Sn3V2O8, 2D form by r2SCAN+rVV10 -> ionization potential 5.92 eV
HfSnS4, 2D form by r2SCAN -> ionization potential 6.87 eV
Bi2Te3, 2D form, in-plane strain: -0.5%, biaxial by PBE -> ionization potential 5.40 eV
MoSTe, 2D form, in-plane strain: -2%, biaxial by r2SCAN (remark: doubtful) -> ionization potential 4.62 eV